First-principles data

## GaN(0001) with 3 F per 4 outermost Ga atoms, after adsorbing 1.0 HF per nm², reaction HF(g) → HF(surface, split or whole), cell area 1.05 nm²
HSE06//r²SCAN+rVV10 results
remark: not checked against measurements; the polar slab has an unscreened field
mean reaction energy between zero coverage and this coverage: -0.88 eV

## SiH2I2(ads) → SiHI2(ads) + H(ads) over EtCp-precovered (1.9 per nm²) Co/Si-terminated CoSi(100), A = 1.56 nm²
harmonic transition-state theory on rev-vdW-DF2 results
remark: this method missed its lab check on clean surfaces' barriers; it may split as it lands
log₁₀ of the forward rate constant kf (s⁻¹) at 200 °C: 11.3
log₁₀ of the forward rate constant kf (s⁻¹) at 300 °C: 11.7
log₁₀ of the forward rate constant kf (s⁻¹) at 400 °C: 11.9

## alpha-Al2O3 (R-3c), As on Al's site, net spin 1 μB at charge -3 and 0 μB at charge -4, in a metastable form at charge -4
r2SCAN results
remark: one charge is never the lowest (negative U); an unsure charge correction; this method missed its lab check
(3-/4-) level relative to the valence band maximum: 6.68 eV
(3-/4-) level's depth below the conduction band minimum: 0.47 eV

## non-crystalline Ga-Zn oxide of metal composition Ga:Zn = 1:5, Zn atom (bonded to 4 O at 1.93 to 2.07 Å), quenched sample no. 6, free of defects
LAK on r²SCAN geometries results
remark: such values missed their lab check; a learned potential made the glass
QCC C_Q for Zn-67: 15.3 MHz

## SiO2 on Si0.75Ge0.25(110) strained to Si, O atom (bonded to 2 Si at 1.61 to 1.65 Å with an angle of 138°; 3.3 Å from the defect's centre; 0.4 Å into the amorphous SiO2 from the interface) at a Si dangling bond (backed by three Si, a centre of the Pb family) (charge 0; spin moment 1 μB; 1.0 Å into the Si0.75Ge0.25 from the interface) in a stack
PBEsol ΔSCF on HSE06 geometries results
remark: atoms' shifts narrowly missed their lab check; one small model of the interface; the mean of any spin-split line
O 1s BE shift vs. the same atom without the defect: -0.03 eV

## Re on Ni's site in amorphous Ni50Ta50, mean over sites
PBEsol on r²SCAN geometries results
remark: not checked against measurements; a learned potential made the glass; only 2 sites gave a value; sites were chosen for an easy hop of the host's atom
attractive interaction energy with a neighbouring Ni vacancy (negative if repulsive): 0.24 eV
migration energy for exchange with a neighbouring Ni vacancy: 1.48 eV

## hydroxylated (0001) surface of hexagonal La2O3 with 10.0 OH groups per nm², surface O atom (bonded to H and 2 La, and to Hf of the adsorbate; 0.1 Å above the adsorbate-free surface's top heavy atom) beside intact adsorbed HfCl4, coverage 0.83 × 10¹⁴ cm⁻²
r²SCAN ΔSCF on r²SCAN+rVV10 geometries results
remark: its lab check passed, but had no case like this; one of several forms of this termination; the surface is metastable, as it has a lower form; the substrate's O line converged slowly; a bond of the surface opens
initial-state O 1s chemical shift referenced to the substrate signal: 1.76 eV

## a-InGaZnO (In:Ga:Zn = 2:3:1), O atom (of a hydroxyl; neighbours In at 2.23 Å (which has 6 O), In at 2.26 Å (5 O), In at 2.40 Å (6 O); H at 0.984 Å; 0.98 Å from the defect) at interstitial H (charge +1; as a hydroxyl; nearest metals Ga at 2.5 Å, In at 2.6 Å, In at 2.6 Å, In at 2.8 Å and Zn at 3.2 Å)
LAK ΔSCF on r²SCAN geometries results
remark: a learned potential made the glass; includes a lasting rearrangement of the glass; without the cell's charged background, about 0.2 eV higher per unit of positive charge
O 1s core-level shift (CLS) from the mean O binding energy in the pristine film: 1.48 eV